Computed values

Task: estimate the r²SCAN+rVV10 result for Sn2SiS6 (space group Ibam).
Answer: formation energy -0.5 eV/atom

Task: estimate the r2SCAN result for BiIrSe (space group P2_13).
Answer: formation energy -0.3 eV/atom